First-principles data

* fluorine-terminated bixbyite-type Y2O3(111) with a F surface density of 3.1 nm⁻², reaction Y(HCOO)3* → Y vacancy + Y(HCOO)3(g) at a top Y atom (originally bonded to 3 O and 3 F), surface unit cell of 1.94 nm²: r2SCAN+rVV10 (remark: not checked against measurements; a state may be metastable) desorption energy of the etch product 7.64 eV
* amorphous AlF3, reaction Al(NH3)2* + 3 F* → Al vacancy + AlF3(NH3)2(g) at a top Al atom (originally bonded to 5 F), 1.39 nm² cell: r2SCAN+rVV10 (remark: not checked against measurements; one site of one small amorphous model) desorption energy of the etch product 4.02 eV
* ScF3 (100) facet at its site of sixfold coordination, reaction Sc(Me2amd)3* → Sc vacancy + Sc(Me2amd)3(g) (Me2amd = N,N'-dimethylacetamidinate) at a top Sc atom (originally bonded to 6 F), surface unit cell of 1.62 nm²: RPBE//r2SCAN+rVV10 (remark: not checked against measurements; a state may be metastable; includes a rearrangement of the surface; the vacancy's form may be peculiar to r2SCAN+rVV10) desorption energy of the etch product 0.76 eV
* β-ZrF4(100) bearing one additional ZrF4 unit, reaction ZrBr* + 3 F* → ZrF3Br(g) at the added Zr atom (originally bonded to 6 F), surface unit cell of 1.54 nm²: HSE06-D3(BJ)//r2SCAN+rVV10 (remark: not checked against measurements) desorption energy of the etch product 1.58 eV
* chlorinated m-HfO2(-111) with 9.2 Cl/nm², reaction Hf(CF3COO)4* → Hf vacancy + Hf(CF3COO)4(g) at a top Hf atom (originally bonded to 4 O and 3 Cl), surface unit cell of 1.31 nm²: r2SCAN+rVV10 (remark: not checked against measurements; includes the strain of a crowded layer; may include a rearrangement of the surface) desorption energy of the etch product 3.43 eV
* fluorine-terminated rutile SnO2(110) at 9.3 F nm⁻², reaction Sn(tfac)4* → Sn vacancy + Sn(tfac)4(g) (tfac = trifluoroacetylacetonate) at a top Sn atom (originally bonded to 5 O and 1 F), surface unit cell of 1.29 nm²: HSE06-D3(BJ)//r2SCAN+rVV10 (remark: not checked against measurements; a state may be metastable; crowded by its periodic images; sensitive to the slab's thickness; the last uptake includes an O atom's return to its site) desorption energy of the etch product 2.44 eV
* SnF4(001), reaction SnI4* → Sn vacancy + SnI4(g) at a top Sn atom (originally bonded to 6 F), 1.65 nm² cell: ωB97M-V//r2SCAN+rVV10 (remark: not checked against measurements; a state may be metastable) desorption energy of the etch product 1.56 eV
* β-ZrF4(100) bearing one additional ZrF4 unit, reaction Zr(HCOO)2* + 2 F* → ZrF2(HCOO)2(g) at the added Zr atom (originally bonded to 6 F), surface unit cell of 1.54 nm²: ωB97M-V//r2SCAN+rVV10 (remark: not checked against measurements) desorption energy of the etch product 3.44 eV
* LaCl3(10-10) slab, reaction La(acnac)2* + Cl* → La vacancy + LaCl(acnac)2(g) (acnac = 4-iminopent-2-en-2-olate) at a top La atom (originally bonded to 8 Cl), surface unit cell of 1.96 nm²: HSE06-D3(BJ)//r2SCAN+rVV10 (remark: not checked against measurements) desorption energy of the etch product 4.94 eV
* fluorinated monoclinic HfO2(-111), with 18.3 F per nm², reaction Hf(CH3COO)2* + 2 F* → Hf vacancy + HfF2(CH3COO)2(g) at a top Hf atom (originally bonded to 6 F; already out on the surface, 6.3 Å from its lattice site), in a rebuilt form of the surface, 1.31 nm² cell: HSE06-D3(BJ)//r2SCAN+rVV10 (remark: not checked against measurements; the surface has many rebuilt forms, and lower ones may exist; the surface is metastable, as it has a lower form) desorption energy of the etch product 3.49 eV
* CrF3(01-12) at its fivefold site, reaction Cr(CH3)* + 2 F* → Cr vacancy + CrF2(CH3)(g) at a top Cr atom (originally bonded to 5 F), 1.27 nm² cell: r2SCAN+rVV10 (remark: not checked against measurements; includes a rearrangement of the surface) desorption energy of the etch product 5.63 eV
* LaF3(0001) slab, reaction La(SCH3)3* → La vacancy + La(SCH3)3(g) at a top La atom (originally bonded to 9 F), surface unit cell of 1.33 nm²: RPBE//r2SCAN+rVV10 (remark: not checked against measurements) desorption energy of the etch product 2.75 eV
* FeCl2(10-14), reaction Fe(NH3)2* + 2 Cl* → Fe vacancy + FeCl2(NH3)2(g) at a top Fe atom (originally bonded to 5 Cl), 1.50 nm² cell: RPBE//r2SCAN+rVV10 (remark: not checked against measurements; includes a rearrangement of the surface; its electronic state is in doubt; the vacancy's form may be peculiar to r2SCAN+rVV10) desorption energy of the etch product -0.38 eV
* InF3(01-12) slab, reaction In(dmae)2* + F* → In vacancy + InF(dmae)2(g) (dmae = 2-dimethylaminoethoxide) at a top In atom (originally bonded to 6 F), surface unit cell of 1.17 nm²: HSE06-D3(BJ)//r2SCAN+rVV10 (remark: not checked against measurements) desorption energy of the etch product 4.84 eV
* BaF2(111) slab, reaction Ba(TMEDA)* + 2 F* → Ba vacancy + BaF2(TMEDA)(g) (TMEDA = tetramethylethylenediamine) at a top Ba atom (originally bonded to 7 F), surface unit cell of 1.48 nm²: r2SCAN+rVV10 (remark: not checked against measurements) desorption energy of the etch product 5.68 eV
* clean β-Ga2O3(010), reaction Ga(dmae)3* + 3 H* (on O) → Ga vacancy holding 3 H + Ga(dmae)3(g) (dmae = 2-dimethylaminoethoxide) at a top Ga atom (originally bonded to 3 O), surface unit cell of 1.37 nm²: r2SCAN+rVV10 (remark: not checked against measurements; a state may be metastable; crowded by its periodic images; the surface is metastable, as it has a lower form) desorption energy of the etch product 5.31 eV
* HfF4(100) slab, reaction Hf(SCH3)4* → Hf vacancy + Hf(SCH3)4(g) at a top Hf atom (originally bonded to 6 F), surface unit cell of 1.52 nm²: rev-vdW-DF2//r2SCAN+rVV10 (remark: not checked against measurements; a state may be metastable) desorption energy of the etch product 2.96 eV
* YF3(010) carrying one additional YF3 formula unit, reaction Y(CH3)2* + F* → YF(CH3)2(g) at the added Y atom (originally bonded to 6 F), surface unit cell of 1.66 nm²: RPBE//r2SCAN+rVV10 (remark: not checked against measurements) desorption energy of the etch product 1.37 eV
* PbF2(111) in the β phase, reaction PbI2* → Pb vacancy + PbI2(g) at a top Pb atom (originally bonded to 7 F), surface unit cell of 1.35 nm²: ωB97M-V//r2SCAN+rVV10 (remark: not checked against measurements; may include a rearrangement of the surface; the vacancy's form may be peculiar to r2SCAN+rVV10) desorption energy of the etch product 2.79 eV
* NiF2(110) slab, reaction Ni(HCOO)* + F* → Ni vacancy + NiF(HCOO)(g) at a top Ni atom (originally bonded to 5 F), surface unit cell of 1.20 nm²: RPBE//r2SCAN+rVV10 (remark: not checked against measurements) desorption energy of the etch product 2.88 eV
* fluorinated anatase TiO2(101), with 10.3 F per nm², reaction TiH2* + 2 F* → Ti vacancy + TiH2F2(g) at a top Ti atom (originally bonded to 4 O and 2 F), surface unit cell of 1.16 nm²: ωB97M-V//r2SCAN+rVV10 (remark: not checked against measurements; a state may be metastable) desorption energy of the etch product 4.17 eV
* SrF2(111) slab, reaction Sr(en)* + 2 F* → Sr vacancy + SrF2(en)(g) (en = ethylenediamine) at a top Sr atom (originally bonded to 7 F), surface unit cell of 1.29 nm²: ωB97M-V//r2SCAN+rVV10 (remark: not checked against measurements) desorption energy of the etch product 6.29 eV
* glassy HfOF2, reaction HfI2* + 2 F* → Hf vacancy + HfF2I2(g) at a top Hf atom (originally bonded to 6 F), surface unit cell of 1.39 nm²: ωB97M-V//r2SCAN+rVV10 (remark: not checked against measurements; a state may be metastable; one site of one small amorphous model) desorption energy of the etch product 2.93 eV
* CuBr(110), reaction Cu(TMEDA)* + Br* → Cu vacancy + CuBr(TMEDA)(g) (TMEDA = tetramethylethylenediamine) at a top Cu atom (originally bonded to 3 Br), 1.78 nm² cell: r2SCAN+rVV10 (remark: not checked against measurements; the whole slab distorted, so it may not be the real surface) desorption energy of the etch product 1.97 eV